DFT results

the aqueous cleavage of the Si-P bond of SiH2(OH)-PH2 (a cluster model of phosphorus-doped silicon) by OH⁻ (3 further explicit waters, etchant at 1 mol/L, associative path) was studied in PBE0-D3(BJ)/SMD//B3LYP-D4 (remark: this method missed its lab check), where its product-complex free energy at 25 °C, referenced to the free reactants equals -64.2 kJ mol⁻¹. Within harmonic transition-state theory on optB88-vdW//rev-vdW-DF2, IrCl(ads) → Ir(ads) + Cl(ads) on Si-covered Ir(111) (16.5 Si atoms/nm²) (1.03 nm² surface supercell) (remark: the same calculation in rev-vdW-DF2 missed its lab check on clean surfaces' barriers; the surface itself rearranges; the layer has a lower arrangement that the search missed; the saddle has no imaginary mode on a rigid slab; counts from the reactant's rearranged layer; the top may be too high, as its layer is in a higher form than the reactant's; the layer is metastable) is found to have a log₁₀(k_−1/s⁻¹), reverse step, per site with θ = 1 for each reacting adsorbate, T = 300 °C of 1.6. the aqueous cleavage of the B-O bond of BF2-OSi(OH)3 (a cluster model of borosilicate glass) by OH⁻ (3 further explicit waters, etchant at 1 mol/L, associative path) was studied in LC-ωPBE-D3(BJ)/SMD//B3LYP-D4 (remark: this method missed its lab check; the change with temperature is unreliable; rough, as its top isn't a saddle), where its log10 of the reaction rate per bond in 1/s from the Eyring equation at 80 °C with 1 M etchant equals -1.3. A Zn atom (bonded to 4 O; 2.03 Å from the defect) at an O vacancy (charge +2; the missing O was bonded to 1 In, 1 Ga and 1 Zn; nearest metals Zn at 2.0 Å, In at 2.3 Å, Ga at 2.5 Å, Zn at 3.1 Å and In at 3.3 Å) in a-InGaZnO4 (cooling rate 270 K/ps) was studied in LAK on r²SCAN geometries (remark: such values missed their lab check; a learned potential made the glass), where its ⁶⁷Zn C_Q equals 47.2 MHz.